DFT results

We ran GGA-PBEsol on the (11-20) surface of YScAu2Ga2 (space group P-3m1) (4.4 Å thick) and found that its E_vac − EF is 4.18 eV.
We ran GGA-PBEsol on the (11-20) surface of HfTiN (space group P3m1) (12.4 Å thick) and found that its E_vac − EF is 3.20 eV.
We ran r²SCAN on the (10-10) surface of CaCuIn (space group P-62m) (19.1 Å thick) and found that its E_vac − EF is 2.84 eV.
When the (001) surface of AgInSn3 (space group C2/m) (11.6 Å film) is calculated with DFT-LDA, the E_vac − EF is 4.32 eV.